Calculated properties

Formula; Symmetry; System; Method; Remark; Result
HfZrO4; Pc; Sc on Hf's site next to interstitial H, net spin 1 μB at charge -1 and 0 μB at charge -2; DD-r2SCAN; "one charge is never the lowest (negative U); a lower electronic state was found; the host also self-traps holes; such values missed their lab check"; Eem^vert (h⁺ capture, initial q = -2) 1.11 eV
fluorinated α-Al₂O₃(0001), θ(F) = 15.3 nm⁻²; -; reaction Al(CH3COO)* + F* + CH3COOH(g) → Al(CH3COO)2* + HF(g) at a top Al atom (originally bonded to 3 O and 3 F), surface area of 1.37 nm² per cell; ωB97M-V//r2SCAN+rVV10; not checked against measurements; reaction energy of the ligand's uptake 0.61 eV
solid Dy(C9H19O4Si2)3(py) (C9H19O4Si2 has SMILES C[Si](C)(C)OC(=O)C=C([O-])O[Si](C)(C)C); -; molecular solid, C2/c, 4 f.u. per primitive cell; r2SCAN-D4//rev-vdW-DF2; "the same calculation in rev-vdW-DF2 missed its lab check on differences between like compounds; the crystal wasn't fully relaxed"; "vibrationless sublimation energy Δ_subE at 0 K 186.1 kJ mol⁻¹; sublimation enthalpy at 298 K, estimated as the static lattice energy magnitude minus 2RT 181.2 kJ mol⁻¹; D4 dispersion correction to the static sublimation energy 133.2 kJ mol⁻¹"
Pca2₁ Hf₀.₅Zr₀.₅O₂ with 12.5% Ti on the cation sites; -; (001)-oriented film, ε = -2% (biaxial), one Hf₁₄Zr₁₄Ti₄O₆₄ special quasirandom structure, monodomain, x1 along the long cell axis, x3 along P referenced to fluorite; r2SCAN; not checked against measurements; "e33 -0.99 C m⁻²; e31 -2.13 C m⁻²; e32 -2.23 C m⁻²; e15 -0.32 C m⁻²; e24 0.90 C m⁻²"
conversion of Ru(acac)2(CO)₂* to co-adsorbed Ru(acac)(CO)₂* and acac* on Ru(0001) covered beforehand with 5.7 CO per nm²; -; 1.59 nm² cell, acac: acetylacetonate; rev-vdW-DF2; "a lower path may have been missed; DFT didn't follow the whole path"; "TS Ru···O distance (bond cleavage) 2.67 Å; magnitude of the imaginary vibrational wavenumber at the saddle point, slab kept rigid 60 cm-1; net Bader charge on the adsorbate in the activated complex -0.58 e; zero-point energy correction to the forward activation energy 0.03 eV"
rhombohedral LaAlO3; R-3c; Ti on Al's site, charge +1, atom: O with 1 Al at 1.91 Å, 1 Ti at 1.94 Å and 4 La at 2.53 to 2.94 Å, 1.9 Å from the defect; PBEsol ΔSCF on r2SCAN geometries; such values missed their lab check; O 1s core-electron binding energy shift (ΔCEBE) relative to the pristine lattice 0.28 eV
Mo (molybdenum); Im-3m; ordered alloy with Ca on 1 of 16 Mo sites, neutral Mo₁₅Ca supercell, space group Pm-3m, uniaxial tension along [100], transverse stresses relaxed; r2SCAN; -; ε_trans along [010] at ε_axial = +15% -4.0 %
the reaction MoN(PF3)2* → MoN(PF3)* + PF3* on Mo/N-terminated β-Mo2N(001); -; -; harmonic transition-state theory on optB88-vdW//rev-vdW-DF2; "the same calculation in rev-vdW-DF2 missed its lab check on barriers; the barrier may be too low, as DFT didn't follow the whole path; an earlier saddle may be higher"; "log10 of the forward rate constant in s⁻¹ at 200 °C 3.9; log10 of the forward rate constant in s⁻¹ at 300 °C 5.5; log10 of the forward rate constant in s⁻¹ at 400 °C 6.6"
SnS-type monolayer of PbSnSe₂ (Sn and Se above, Pb and Se below); -; zero-polarization structure, full cell relaxation; r2SCAN+rVV10; not checked against measurements; total energy with respect to the polar structure 14.23 meV per 4-atom cell
gas-phase dissociative ionization e⁻ + RhCp(NH3) → Rh(NH3) + Cp⁺ + 2 e⁻; -; -; CCSD(T)//ωB97X-D3(BJ); "not checked against measurements; spin-contaminated"; thermochemical reaction threshold ΔE(0 K) 12.03 eV
NH₂/H-terminated AlN(10-10) (one NH₂ on each top-layer Al, one H on each top-layer N); -; "C atom (bonded to 3 H and In; one of 3 alike) of intact adsorbed InMe3, surface coverage 1.08 nm⁻²"; r2SCAN+rVV10; -; "carbon–hydrogen bond length 1.09 Å; carbon–indium bond length 2.20 Å; vertical distance above the highest heavy atom of the adsorbate-free surface 1.9 Å"
gas-phase oxidative addition TaHCp2 + H2O → TaH2Cp2(OH); -; -; ωB97X-D3(BJ); the path may end in a higher isomer of the product; "internuclear distance R(O-H) of the ruptured bond in the reaction product 3.51 Å; product Mayer bond order for the broken oxygen–hydrogen bond 0.00; length of the newly formed Ta–O bond in the product 2.04 Å; MBO(Ta–O) for the new bond in the product 1.01; length of the newly formed Ta–H bond in the product 1.73 Å; MBO(Ta–H) for the new bond in the product 0.85"